crystal & space group & system & method & distance from the Sn atom to its nearest neighbour, Al (charge +1) [Å] & displacement of the Sn atom from the lattice site (charge +1) [Å] & distance from the Sn atom to its nearest neighbour, Al (charge 0) [Å] & displacement of the Sn atom from the lattice site (charge 0) [Å] & distance from the Sn atom to its nearest neighbour, Al (charge -1) [Å] & displacement of the Sn atom from the lattice site (charge -1) [Å] \\
\hline
cubic Al$_8$As$_7$Sb & F-43m & Sn substitutional on As, site 24g of an ordered alloy, 4 Al neighbours, ⟨d⟩ = 2.47 Å & HSE06 & 2.61 & 0.23 & 2.60 & 0.11 & 2.55 & 0.02 \\